DFT results

GaN, calcium-aluminum pair (Ca(Ga)–Al(Ga)), charge +1, spin 1, about C1 symmetry, nucleus: Ga with 4 N at 1.93 to 1.96 Å, 1.96 Å from the atom with the most spin
functional: r2SCAN on HSE06 geometries
quadrupole coupling eQVzz/h of ⁶⁹Ga: 17.8 MHz
net spin on the atom (in its Voronoi cell): -0.008 electrons

beta-Ga2O3, nitrogen-magnesium pair (N(O)–Mg(Ga)), charge +3, spin 1/2, on the O site with 3 Ga at a mean 1.91 Å and the Ga site with 6 O at a mean 2.00 Å, about C1 symmetry, nucleus: Ga with 4 O at 1.79 to 2.03 Å, 2.76 Å from the atom with the most spin
functional: DD-PBE0 on HSE06 geometries
quadrupole coupling eQVzz/h of ⁶⁹Ga: 62.6 MHz
net spin on the atom (in its Voronoi cell): 0.008 electrons